Calculated properties

- tetragonal (P42/nmc) Hf0.5Zr0.5O2 with N on 3.12% of the anion sites and compensating vacancies on 1.56% of the O sites, clamped to the polar phase's (111) plane at 0% biaxial strain, in its own lowest orientation, one quasi-random Hf16Zr16O61N2 cell: r²SCAN+rVV10 volume per cation 33.32 Å^3, average biaxial film stress σf (compressive negative) 0.7 GPa
- wurtzite AlN (P63mc), Os on Al's site, charge +3, spin 1, about C3v symmetry, nucleus: Al with 4 N at 1.85 to 2.00 Å, 3.21 Å from the atom with the most spin, mean of 6 alike: HSE06 quadrupole coupling constant CQ(²⁷Al) 12.3 MHz, EFG asymmetry (Vxx − Vyy)/Vzz 0.31, ∫(ρ↑ − ρ↓) dV over the atom's Voronoi cell 0.010 electrons, local s-channel spin population (PAW-sphere projection) 0.001 electrons, integrated p spin density inside the atomic PAW sphere 0.005 electrons, d contribution to the site's PAW-sphere spin magnetisation 0.002 electrons
- [TiCl(OH)(H2O)4]²⁺(aq) + H⁺(aq) + e⁻ ⇌ [TiCl(H2O)5]²⁺(aq): ωB97M-V/SMD//B3LYP-D4 with no outer waters (remark: this method missed its lab check; the method's mean absolute error on like measurements is 0.49 V) standard half-cell reduction potential versus SHE 0.82 V
- AlAs (F-43m) with 6.25% of the Al atoms replaced by Be (1.4×10²¹ cm⁻³), neutral dopants on a regular lattice, r2SCAN cell of the dopant-free crystal, SOC off: r2SCAN (remark: the same calculation in HSE06 missed its lab check) calculated band gap change of the undoped host at the same hole concentration in a jellium background 0.049 eV, optical effective mass m*_opt of the dopant-free host with as many holes and a uniform neutralizing background 0.583 m0, unscreened plasma energy Ep of the host crystal with the same hole density compensated by jellium instead of dopant ions 1.80 eV